## ScInMnSe3 (Cmcm), indium-site mercury, substituted fraction x = 1/6
DFT (r2SCAN) results
remark: not the ground state
substitution energy: 0.35 eV

## Ba2MgAu3Zn4 (P-4m2), magnesium-site manganese, substituted fraction x = 1/4
DFT-PBEsol results
substitution energy: 1.35 eV

## La4PtSeS2 (P2/m), sulfur-site phosphorus (site 1 of 2), substituted fraction x = 1/8
hybrid DFT (HSE06) results
substitution energy: 1.11 eV

## BaGa2O4 (Cc), Sn substituting for Ga (site 1 of 2), 1 in 8
SevenNet-0 (machine-learned potential) results
substitution energy: 1.41 eV

## Cd2GeAs4 (Pnma), cadmium-site tantalum, substituted fraction x = 1/8
r2SCAN+SOC results
remark: doubtful: it includes the strain energy of another functional's geometry
substitution energy: 1.70 eV

## CoAl5 (P-3m1), aluminum-site gallium (site 2 of 3), substituted fraction x = 1/20
DFT-PBEsol results
substitution energy: 0.19 eV

## Ga5AlSn (P4/mmm), tin-site indium, substituted fraction x = 1/4
DFT (r2SCAN) results
substitution energy: -0.21 eV

## Sr3Ca2Sb3 (P63/mcm), Ba substituting for Ca, 1 in 8
DFT-PBEsol results
substitution energy: 0.10 eV

## Rb2PdI2Br4 (I4/mmm), bromine-site selenium, substituted fraction x = 1/16
r2SCAN+SOC results
remark: doubtful: it includes the strain energy of another functional's geometry
substitution energy: 1.31 eV

## In7P3As4 (R3), arsenic-site germanium (site 2 of 2), substituted fraction x = 1/8
PET-OMat-S (machine-learned potential) results
substitution energy: 1.13 eV

## CuFeCoGe2 (P2/c), copper-site lithium, substituted fraction x = 1/6
hybrid DFT (HSE06) results
substitution energy: -0.47 eV

## delta′-Ti2N (I41/amd), Ge substituting for Ti, 1 in 20
DFT-PBEsol results
substitution energy: 3.55 eV